DFT results

[r2SCAN+rVV10] Cl-adsorbed Si(100) (θ = 5.1 Cl/nm², clean starting surface: p(2×2), buckled dimers), 1.18 nm² cell (remark: from a provisional projection): mean ICOHP of the intact back bonds to Si before the modification (surface Si bonded to 1 Cl of the added atoms) = -5.59 eV, mean ICOHP of the intact back bonds to Si after the modification (surface Si bonded to 1 Cl of the added atoms) = -5.29 eV
[r2SCAN+rVV10] 4H-SiC(0001), with one H on each top Si atom, after adsorbing 6.1 HCl per nm², 0.98 nm² cell (remark: a rebuilt layer, which a real surface needn't reach; from a provisional projection; on the hexagonally stacked one of this polytype's two terraces): mean ICOHP of the intact back bonds to Si before the modification (surface C bonded to 1 H of the added atoms) = -7.08 eV, mean ICOHP of the intact back bonds to Si after the modification (surface C bonded to 1 H of the added atoms) = -7.24 eV
[r2SCAN+rVV10] NH₂/NH-bearing a-Si₃N₄ + 5.2 HF(ads)/nm² in a rearranged geometry, 1.16 nm² cell (remark: a rebuilt layer, which a real surface needn't reach; from a provisional projection; one patch of a glass that a learned potential made): mean ICOHP of the intact back bonds to Si before the modification (surface N bonded to 1 H of the added atoms) = -7.94 eV, mean ICOHP of the intact back bonds to Si after the modification (surface N bonded to 1 H of the added atoms) = -8.48 eV
[r2SCAN+rVV10] OH-terminated a-SiO₂ with 1.4 HCl/nm² adsorbed (rearranged structure), 1.45 nm² cell (remark: a rebuilt layer, which a real surface needn't reach; from a provisional projection; one patch of a glass that a learned potential made): mean ICOHP of the intact back bonds to Si before the modification (surface O bonded to 1 H of the added atoms) = -8.94 eV, mean ICOHP of the intact back bonds to Si after the modification (surface O bonded to 1 H of the added atoms) = -8.82 eV